Simulation summary

We ran PET-OMat-S (machine-learned potential) on RbCsMgCl4 in I4mm and found that its lowest optical phonon at the zone centre (negative if imaginary) is 45.98 cm⁻¹.
When YAu5 in P6/mmm is calculated with HSE06, the lowest optical phonon at the zone centre (negative if imaginary) is -37.95 cm⁻¹.
We ran PBEsol on FeMnNi in I4mm (at the lattice parameters of FePdNi) and found that its lowest optical phonon at the zone centre (negative if imaginary) is 172.1 cm⁻¹.
We ran HSE06 on HfTi2In in Pmmm and found that its lowest optical phonon at the zone centre (negative if imaginary) is 98.20 cm⁻¹.